Calculations on Se on Si's site next to interstitial Cl in diamond cubic Si (Fd-3m) (charge 0, spin 1/2, about Cs symmetry, nucleus: Si with 4 Si at 2.35 to 2.36 Å, 4.65 Å from the atom with the most spin, mean of 2 alike) with HSE06 (remark: probably depends on the cell's size; sensitive to the k-mesh; the isotropic part lacks core polarization) yield a Fermi-contact hyperfine coupling a for silicon-29 of -21.7 MHz and a b(²⁹Si) (A∥ = a + 2b) of -0.18 MHz.
Calculations on a Mg dopant on a Si site (MgSi) in 3C-SiC (3C polytype, charge -1, spin 1/2, about C3v symmetry, nucleus: Si with 4 C at 1.82 to 1.90 Å, 3.78 Å from the atom with the most spin, mean of 6 alike) with PBEsol on HSE06 geometries (remark: the isotropic part lacks core polarization) yield a Fermi-contact hyperfine coupling a for silicon-29 of 2.51 MHz and a b(²⁹Si) (A∥ = a + 2b) of -0.16 MHz.